## HfRh2Al in Fm-3m
HSE06 results
density of states N(E) averaged over approximately EF ± 0.2 eV: 0.591 states/eV per atom
average band velocity magnitude at EF: 4.377 10⁵ m/s

## Al1 Ba2 Ga1 Sn2 Zn4 in #38
HSE06 results
remark: doubtful
density of states N(E) averaged over approximately EF ± 0.2 eV: 0.316 states/eV per atom

## N1 Ni1 S1 Y1 in #166
LDA results
density of states N(E) averaged over approximately EF ± 0.2 eV: 0.570 states/eV per atom

## Ag2 Cu1 in #194
PBEsol results
density of states N(E) averaged over approximately EF ± 0.2 eV: 0.276 states/eV per atom
directionally averaged bare plasma frequency: 8.700 eV
ħω_p,ab: 8.725 eV
ωp ∥ c: 8.648 eV
mean ρ0 × λ over crystal directions: 8.158 10⁻¹⁶ Ω m²
in-plane ρλ product: 8.018 10⁻¹⁶ Ω m²

## C1 N1 Ru2 W2 in #44
r2SCAN results
density of states N(E) averaged over approximately EF ± 0.2 eV: 0.605 states/eV per atom
directionally averaged bare plasma frequency: 3.477 eV
mean ρ0 × λ over crystal directions: 14.65 10⁻¹⁶ Ω m²

## Sb1 Sn1 V6 in #200
WC results
density of states N(E) averaged over approximately EF ± 0.2 eV: 1.193 states/eV per atom

## L21 ZrPd2Al
SCAN results
density of states N(E) averaged over approximately EF ± 0.2 eV: 0.624 states/eV per atom
average band velocity magnitude at EF: 4.464 10⁵ m/s

## Nb2VRh in P4/mmm, +4.5% biaxial strain in the (001) plane
r2SCAN results
density of states N(E) averaged over approximately EF ± 0.2 eV: 0.912 states/eV per atom
average band velocity magnitude at EF: 3.138 10⁵ m/s
energy relative to the unstrained structure: 59.48 meV/atom
average of the two in-plane principal stresses (tension taken as positive): 12.67 GPa